Formula, Space group, System, experimental value, Functional, Remark, EA [eV]
(11-20) Hg2ZnS2Se surface, P3m1, 10.4 Å slab, -, r2SCAN+D3(BJ)-ATM, -, 4.76
(010) Pb6SSe5 surface, C2/m, 19.7 Å slab, -, HSE06@PBE, -, 4.11
Sn2SeS3, P-3m1, "atomically thin sheet, 2-layer stack", -, DFT-LDA, -, 5.57
Sr2MgB2S6, C2/m, "(100) surface, 9.7 Å film", -, DFT (PBEsol), -, 2.85
(010) InAlP2 surface, Pmc21, 13.8 Å slab, -, HSE06@PBE, "doubtful: the step to a band edge, which was taken from another method's bands, may not hold here", 3.65
(100) PbFCl-type zirconium oxide sulfide surface, -, 5.4 Å slab, -, HSE06@PBE, -, 3.48
ZnSiN2 (zinc silicon nitride), R3m, "(11-20) slab, 9.3 Å slab", -, HSE06@PBE, -, 3.94
(110) zinc-blende boron nitride surface, -, 5.1 Å slab, "BN (cubic, F-43m): electron affinity -0.3 eV", r2SCAN meta-GGA, -, 3.58
(101) beta-copper tetraiodomercurate surface, I-42m, 11.1 Å slab, -, DFT-LDA, -, 4.50
BiSbSeTe2, R3m, "atomically thin sheet, 2-layer stack", -, PBEsol+D3(BJ)+SOC, doubtful, 4.91
(001) HfSnO4 surface, P21/c, 8.1 Å slab, -, PBE0@PBE, -, 3.62
(11-20) Cd3SSeTe surface, P3m1, 8.8 Å slab, -, PBEsol+D3(BJ), -, 4.35